Computed values

We ran HSE06 on neutral antisite rhodium on the tantalum sublattice (Rh_Ta) in tetragonal TaRhCu2 [I-4m2, tetragonal] (36-atom host supercell, chemical potentials taken from the elemental phases) (remark: doubtful: it includes the strain energy of another functional's geometry) and found that its energy of formation is 0.41 eV. When tetragonal SrNiSiN [P4/nmm, tetragonal] is calculated with PBEsol+DMFT, the maximum PM-phase persistent d-shell moment is 0.011 μB and the max. instantaneous d moment is 0.708 μB. We ran LDA on hexagonal Al3As2Sb [P6_3mc, hexagonal] and found that its calculated direct gap Eg,dir is 0.637 eV. We ran HSE06 on monoclinic In4GaAl3N8 [Cm, monoclinic] and found that its calculated width of the largest electronic gap close to EF is 1.942 eV and its calculated gap between the highest occupied and lowest unoccupied levels is 1.942 eV. When a neutral gold self-interstitial (Au_i) in trigonal Au3Ag7In2 [P3m1, trigonal] (48-atom host supercell, chemical potentials taken from the elemental phases) is calculated with HSE06 (remark: doubtful: it includes the strain energy of another functional's geometry), the energy of formation is 1.92 eV. We ran r2SCAN on a (110) slab of BaPdGa (thickness ≈ 10 Å, indices referred to the ordered cell, Sr substituted for the outermost Ba) and found that its density of states within about 0.2 eV of the Fermi energy is 0.609 states/eV per atom. We ran HSE06 on the (10-10) surface of KCoCl3 [P63/mmc] (5.9 Å film) and found that its VBM depth below vacuum is 6.70 eV. When V4W3Mn [P4/mmm] is calculated with PET-OMat-S (machine-learned potential), the C44 is 57.29 GPa, the νH is 0.360, the polycrystalline longitudinal sound velocity is 5.227 km/s, the transverse wave speed cT in a polycrystalline solid is 2.445 km/s and the θD from the mean sound velocity is 339.8 K. When a tin atom occupying a gallium lattice site (Sn_Ga) (site 2 of 3) in orthorhombic Y2PdAu3Ga4 [C222, orthorhombic] (site fraction 1/12) is calculated with PBEsol, the substitution energy is 0.36 eV. We ran r2SCAN on a tungsten atom occupying a titanium lattice site (W_Ti) in monoclinic ordered Zr0.2Ti0.8 [C2/m, monoclinic] (site fraction 1/24) and found that its length of lattice vector a is 9.320 Å, its b is 4.216 Å, its lattice parameter c is 6.583 Å, its mean dopant–neighbour distance over the 12 closest atoms is 2.947 Å and its change in cell volume per atom is -0.476 %. We ran PBEsol on monoclinic Sr4Ir2CoPt [Pm, monoclinic] and found that its density of states within about 0.4 eV of the Fermi energy is 0.872 states/eV per atom, its spin polarization near EF is -23.79 %, its maximum local spin moment is 1.195 μB and its excess enthalpy over a mechanical mixture of R3m Sr2IrPt and R3m Sr2IrCo is 1.567 meV per atom. When rhombohedral ordered Mo1.5W1.5Si [R32, rhombohedral] is calculated with MS2, the heat of formation is -0.14 eV atom⁻¹. When a selenium atom occupying a nitrogen lattice site (Se_N) in monoclinic Ba3NF3 [P2_1/m, monoclinic] (site fraction 1/4) is calculated with HSE06, the length of lattice vector a is 7.713 Å, the b is 4.178 Å, the lattice parameter c is 10.68 Å, the mean dopant–neighbour distance over the 6 closest atoms is 3.113 Å and the change in cell volume per atom is 5.002 %. When tetragonal FeCoPdNi [P4mm, tetragonal] is calculated with r2SCAN, the density of states within about 0.4 eV of the Fermi energy is 0.777 states/eV per atom, the spin polarization near EF is -63.17 % and the maximum local spin moment is 3.112 μB. When tetragonal Ni5AlSe2 [I4/mmm, tetragonal] is calculated with r2SCAN+D3(BJ), the calculated band-gap energy is 0.00 eV. When a calcium atom occupying a barium lattice site (Ca_Ba) in B8 barium oxide (site fraction 1/18) is calculated with r2SCAN+D3(BJ), the substitution energy is -0.09 eV. We ran mBEEF on tetragonal Ag5Cu4 [I4/mmm, tetragonal] and found that its density of states within about 0.4 eV of the Fermi energy is 0.293 states/eV per atom. When hexagonal HfPdIn [P-62m, hexagonal] is calculated with r2SCAN+SOC (remark: doubtful: it includes the strain energy of another functional's geometry), the heat of formation is -0.60 eV atom⁻¹. We ran HSE12 on a neutral missing nitrogen atom (v_N) (5-fold site) in tetragonal Hf4N5 [I4/m, tetragonal] (calculated in a cell of 36 atoms) and found that its density of states within about 0.4 eV of the Fermi energy is 0.158 states/eV per atom. When Ba substituting for La in fergusonite LaNbO4 [C2/c] (1 in 4) is calculated with r2SCAN, the substitution energy is 4.87 eV. We ran r2SCAN on tetragonal TiV3Mo4Pd4 [I4mm, tetragonal] and found that its density of states within about 0.4 eV of the Fermi energy is 0.754 states/eV per atom and its excess enthalpy over a mechanical mixture of P4/nmm VMoPd and P4/nmm TiMoPd is -6.202 meV per atom. We ran DD-PBE0 on a phosphorus atom occupying a nitrogen lattice site (P_N) (5-fold site) in hexagonal Mg3BN3 (magnesium boron nitride) [P6_3/mmc, hexagonal] (site fraction 1/24) and found that its calculated width of the largest electronic gap close to EF is 2.407 eV and its calculated gap between the highest occupied and lowest unoccupied levels is 2.407 eV. When a (001) slab of triclinic CuCo2As2O8 [P-1, triclinic] (18.7-Å-thick slab) is calculated with HSE06, the VBM depth below vacuum is 8.01 eV. We ran HSE06 on a (010) slab of orthorhombic Cd2HgSSe2 [Cmc2_1, orthorhombic] (7.4-Å-thick slab) and found that its average nearest-neighbor distance ⟨dNN⟩ is 2.526 Å, its film thickness measured between the outermost atomic centers is 5.572 Å and its minimum interatomic distance is 2.415 Å. We ran r2SCAN on hexagonal Sc2Ni3Si [P6_3/mmc, hexagonal] and found that its length of lattice vector a is 4.967 Å, its lattice parameter c is 7.649 Å, its crystal density is 5.976 g/cm3, its average nearest-neighbor distance ⟨dNN⟩ is 2.518 Å and its minimum interatomic distance is 2.396 Å. We ran HSE06 on the (110) surface of NbWO4 [I41md] (7.3 Å film) and found that its calculated band-gap energy is 0.00 eV. When Pt2CuGa [P4/mmm] is calculated with r2SCAN, the length of lattice vector a is 3.966 Å and the lattice parameter c is 3.550 Å. We ran HSE06 on HfIrSn [F-43m] (remark: doubtful: it includes the strain energy of another functional's geometry) and found that its heat of formation is -0.83 eV atom⁻¹. We ran HSE06 on a lead atom occupying a gallium lattice site (Pb_Ga) (next to 3 As and 1 P) in triclinic InGa3PAs3 [P1, triclinic] (site fraction 1/12) (remark: doubtful) and found that its substitution energy is 2.00 eV. We ran MS-PBEl on neutral antisite sulfur on the rhodium sublattice (S_Rh) in tetragonal PdRh2S4 [I4_1/amd, tetragonal] (28-atom host supercell, chemical potentials taken from the elemental phases) (remark: doubtful: it includes the strain energy of another functional's geometry) and found that its energy of formation is 2.69 eV. We ran HISS+SOC on a (100) slab of tetragonal BaBiS2F [P4/nmm, tetragonal] (8.4-Å-thick slab) (remark: doubtful: it includes the strain energy of another functional's geometry) and found that its surface energy γ is 0.28 J/m². We ran vdW-DF-cx on a (010) slab of monoclinic Ti5TaN6 [C2/m, monoclinic] (13.5-Å-thick slab) and found that its density of states within about 0.2 eV of the Fermi energy is 0.423 states/eV per atom.